Calculated properties

| formula | method | remark | result |
|---|---|---|---|
| face-centered cubic Ag (100) on top of L12 HfIr₃ (100), lattice match 2 | r2SCAN+rVV10 | - | interfacial work of separation 3.69 J/m²; shortest nearest-neighbour distance across the interface 2.90 Å; work function of Ag minus that of HfIr₃ -0.539 eV |
| orthorhombic BaPd (010) on top of monoclinic Ni₃Sn₄ (100) | r2SCAN+rVV10 | - | interfacial work of separation 1.92 J/m²; shortest nearest-neighbour distance across the interface 2.61 Å; work function of BaPd minus that of Ni₃Sn₄ -2.24 eV |
| hexagonal Hf (0001) on top of hexagonal Li₃P (10-10), lattice match 2 | r2SCAN+rVV10 | this method failed a lab check: work of separation | interfacial work of separation 1.50 J/m² |
| Fm-3m Ag(111) on F-43m GaSb(111)A | r2SCAN+rVV10 | this method failed a lab check: work of separation | interfacial work of separation 1.17 J/m² |
| hexagonal Ta₂AlC (0001) on top of hexagonal GaS (0001) | r2SCAN+rVV10 | this method failed a lab check: work of separation | interfacial work of separation 1.78 J/m² |
| TiO₂ (112) [I4₁/amd] on top of tetragonal SnO (001) | r2SCAN+rVV10 | - | interfacial work of separation 0.481 J/m²; shortest nearest-neighbour distance across the interface 2.84 Å; interfacial dipole 1.14 eV |
| rhombohedral Al₂O₃ (11-23) on top of rhombohedral RbNdO₂ (10-14) | r2SCAN+rVV10 | - | interfacial work of separation 1.78 J/m²; shortest nearest-neighbour distance across the interface 1.75 Å; interfacial dipole 2.75 eV |
| tetragonal MgF₂ (110) on top of tetragonal AgAlSe₂ (101) | r2SCAN+rVV10 | - | interfacial work of separation 0.768 J/m²; shortest nearest-neighbour distance across the interface 1.83 Å; interfacial dipole -0.876 eV |
| cubic TiN (100) on top of hexagonal WB₂ (10-12) | r2SCAN+rVV10 | - | interfacial work of separation 2.63 J/m²; shortest nearest-neighbour distance across the interface 2.07 Å; work function of TiN minus that of WB₂ -1.91 eV |
| hexagonal GaN (11-20) on top of ferroelectric orthorhombic ZrO₂ (210) | r2SCAN+rVV10 | - | interfacial work of separation 1.57 J/m²; shortest nearest-neighbour distance across the interface 1.90 Å; interfacial dipole 0.791 eV |
| cubic TiN (100) on top of cubic SrHg (100) | r2SCAN+rVV10 | - | interfacial work of separation 0.959 J/m²; shortest nearest-neighbour distance across the interface 2.50 Å; work function of TiN minus that of SrHg -1.09 eV |
| P6/mmm TaB2(0001) on P63mc AlN(0001)A | r2SCAN+rVV10 | this method failed a lab check: work of separation | interfacial work of separation 4.40 J/m² |
| hexagonal WN (0001) on top of cubic BaTe (100) | r2SCAN+rVV10 | this method failed a lab check: work of separation | interfacial work of separation 1.51 J/m² |
| P-3m1 MgO2H2(0001) on R-3m RbLaO2(0001) | r2SCAN+rVV10 | - | interfacial work of separation 0.180 J/m²; shortest nearest-neighbour distance across the interface 2.46 Å; interfacial dipole -0.529 eV |
| cubic Ar (110) on top of SiC (110) [F-43m] | r2SCAN+rVV10 | - | interfacial work of separation 0.114 J/m²; shortest nearest-neighbour distance across the interface 3.18 Å; interfacial dipole -0.336 eV |
| tetragonal Ca₄Sb₂O (001) on top of orthorhombic SrSi₆N₈ (100) | r2SCAN+rVV10 | - | interfacial work of separation 1.69 J/m²; shortest nearest-neighbour distance across the interface 2.42 Å; interfacial dipole -0.903 eV |
| tetragonal W₂B (101) on top of tetragonal SnO₂ (101) | r2SCAN+rVV10 | this method failed a lab check: work of separation | interfacial work of separation 3.36 J/m² |
| monoclinic TiS₃ (10-1) on top of tetragonal CuGaS₂ (101) | r2SCAN+rVV10 | - | interfacial work of separation 0.415 J/m²; shortest nearest-neighbour distance across the interface 2.23 Å; interfacial dipole -0.269 eV |
| monoclinic Cu₂SnS₃ (010) on top of monoclinic Cu₂GeS₃ (010) | r2SCAN+rVV10 | - | interfacial work of separation 1.31 J/m²; shortest nearest-neighbour distance across the interface 2.25 Å; interfacial dipole 0.123 eV |
| face-centered cubic Ag (100) on top of matlockite-type PbBrF (001) | r2SCAN+rVV10 | this method failed a lab check: work of separation | interfacial work of separation 0.444 J/m² |
| P-6m2 NbN(10-12) on C2/m Ga2O3(100), fit 2 | r2SCAN+rVV10 | this method failed a lab check: work of separation | interfacial work of separation 2.76 J/m² |
| hexagonal Ho (10-11) on top of hexagonal Si₃N₄ (10-10) | r2SCAN+rVV10 | this method failed a lab check: work of separation | interfacial work of separation 3.55 J/m² |
| hexagonal MoTe₂ (0001) on top of trigonal Te (10-10) | r2SCAN+rVV10 | - | interfacial work of separation 0.294 J/m²; shortest nearest-neighbour distance across the interface 3.55 Å; interfacial dipole -0.0710 eV |
| orthorhombic TiSi (210) on top of tetragonal SnO₂ (100) | r2SCAN+rVV10 | this method failed a lab check: work of separation | interfacial work of separation 2.40 J/m² |
| cubic NaCl (100) on top of cubic Li₂S (110), lattice match 2 | r2SCAN+rVV10 | - | interfacial work of separation 0.241 J/m²; shortest nearest-neighbour distance across the interface 2.67 Å; interfacial dipole -1.04 eV |
| I4/mmm MoSi2(001) on P42/mnm GeO2(100), fit 2 | r2SCAN+rVV10 | this method failed a lab check: work of separation | interfacial work of separation 2.06 J/m² |
| tetragonal TiAl₃ (001) on top of hexagonal Co (10-10) | r2SCAN+rVV10 | - | interfacial work of separation 4.26 J/m²; shortest nearest-neighbour distance across the interface 2.30 Å; work function of TiAl₃ minus that of Co -0.503 eV |
| I4/mmm Sr2ZnN2(001) on Fm-3m GeTe(100) | r2SCAN+rVV10 | - | interfacial work of separation 0.669 J/m²; shortest nearest-neighbour distance across the interface 3.32 Å; interfacial dipole -2.27 eV |
| P-3m1 Zr5Te6(11-20) on P21/m Nb2Se3(10-1) | r2SCAN+rVV10 | - | interfacial work of separation 1.11 J/m²; shortest nearest-neighbour distance across the interface 2.71 Å; work function of Zr₅Te₆ minus that of Nb₂Se₃ -1.18 eV |
| fcc Pt (111) on top of hexagonal Zn (0001) | r2SCAN+rVV10 | - | interfacial work of separation 3.16 J/m²; shortest nearest-neighbour distance across the interface 2.47 Å; work function of Pt minus that of Zn 1.63 eV |
| cubic Ir (111) on top of cubic NbC (100) | r2SCAN+rVV10 | - | interfacial work of separation 3.24 J/m²; shortest nearest-neighbour distance across the interface 2.10 Å; work function of Ir minus that of NbC 2.00 eV |
| rock-salt MgO (100) on top of kesterite Cu₂ZnGeTe₄ (001) | r2SCAN+rVV10 | - | interfacial work of separation 0.608 J/m²; shortest nearest-neighbour distance across the interface 1.89 Å; interfacial dipole -1.64 eV |